In1 Ni2 Sn1 (space group #123) by HSE06 → Debye temperature derived from elastic moduli 279.2 K
ZnGa2STe3 (space group P1) by PET-OMat-S (machine-learned potential) → Debye temperature derived from elastic moduli 218.6 K
ScSeO3Cl (space group P21/m) by PBEsol → Debye temperature derived from elastic moduli 361.2 K
Au1 Ru1 (space group #129) by r2SCAN → Debye temperature derived from elastic moduli 276.6 K
Sc4AsTe3 (space group Cmmm) by PBEsol → Debye temperature derived from elastic moduli 309.1 K
H6 Pd1 Sr1 (space group #166) by PBEsol → Debye temperature derived from elastic moduli 376.9 K
B2 In1 Nb2 (space group #65) by HSE06 → Debye temperature derived from elastic moduli 465.9 K
Ba2 Cd1 F2 Se2 (space group #115) by LDA → Debye temperature derived from elastic moduli 250.1 K